- Ga2SiTe [I-42d]: r²SCAN lowest zone-centre optic mode frequency (negative when imaginary) 65.03 1/cm
- YO2 [C2/m]: HSE calculated E_g (direct) 5.922 eV